Calculated properties

bare C54-TiSi<sub>2</sub>(001) surface relative to amorphous SiO<sub>2</sub> (OH density 4.1 nm⁻²), initial uptake of Mo(CO)6 with no inhibitor, p<sub>precursor</sub> = 10 Pa by transition-state theory on rev-vdW-DF2//r2SCAN+rVV10 (no better than guessing on published processes) (remark: this method missed its lab check on sticking probabilities; first steps on ideal surfaces, not a film's selectivity; one patch of a glass that a learned potential made; the slab has a lower form; this approach missed its lab check on selectivity; uptake on TiSi2(001) may be too high) -> log10 of the uptake rate on TiSi<sub>2</sub>(001) over that on SiO<sub>2</sub> at 150 °C 11.6, log10 of the uptake rate on TiSi<sub>2</sub>(001) over that on SiO<sub>2</sub> at 250 °C 10.3, log10 of the uptake rate on TiSi<sub>2</sub>(001) over that on SiO<sub>2</sub> at 350 °C 9.3